First-principles data

compound, space group, system, functional, remark, highest zone-center phonon [cm-1]
B2 TiRu, Pm-3m, -4.5% uniaxial strain along [111], SevenNet-l3i5 (machine-learned potential), without LO-TO splitting, 218